Calculated properties

CuAlO2 (space group Pna21); r2SCAN+U; E_form: -2.23 eV atom⁻¹
monoclinic TaTiNdO₆ (space group Pc, No. 7); r2SCANh; volume per atom: 12.3 Å³/atom